{"compound": "Hf2CoCu3Al2", "space_group": "P3m1", "system": "neutral Cu vacancy (next to 3 Al, 1 Co, 3 Cu and 4 Hf), 32-atom cell", "method": "HSE06", "density of states N(E) averaged over approximately EF ± 0.4 eV [states/eV per atom]": 0.418}
{"compound": "YAu4Zn3", "space_group": "R-3m", "system": "Zr substituting for Y, 1 in 4", "method": "r2SCAN", "density of states N(E) averaged over approximately EF ± 0.4 eV [states/eV per atom]": 0.357}
{"compound": "Ge₂Si", "space_group": "P1, triclinic", "system": "Bi_Ge defect (site 2 of 8), 1 in 16", "method": "r2SCAN", "a-axis lattice constant [Å]": 4.024, "unit-cell edge length b [Å]": 6.523, "c [Å]": 10.50, "average distance from the dopant site to its 4 nearest neighbors [Å]": 2.677, "ΔV_atom/V_atom [%]": 3.505}
{"compound": "MgZn3W4O16", "space_group": "P2", "system": "neutral Mg interstitial, 24-atom cell", "method": "PBEsol", "cell spin magnetic moment [μB]": 1.981, "largest atomic spin magnetic moment [μB]": 0.263}